| compound | space group | case | theory | remark | result |
|---|---|---|---|---|---|
| SrAg3Al2 | P6/mmm | uniaxial strain ∥ [0001]: -1.5% | DFT-HSE06 | doubtful | elastic strain energy 1.796 meV/atom |
| ZnGaF5 | Immm | -1.5% uniaxial strain along [100] | PET-MAD-S 1.6+D3(BJ) (machine-learned potential) | - | elastic strain energy 2.012 meV/atom; uniaxial stress (+ tensile, − compressive) -3.539 GPa |